Computed values

crystal & system & method & remark & Bader charge Q_B (reacting Al, TS) [e] & Bader charge Q_B (reacting Cl, TS) [e] & Bader charge Q_B (reacting H, TS) [e] \\
\hline
α-cristobalite SiO2(101) with 4.9 single silanols per nm² & reaction O-AlMeCl* + H → O-AlMe* + HCl (ligand's removal by a hydrogen atom; following O-H* + AlMe2Cl → O-AlMeCl* + CH4; the grafted Al is bonded to one O and one OH of the surface), 1.63 nm² cell & r²SCAN+rVV10 & charges from the smooth valence density & 1.99 & -0.51 & 0.15 \\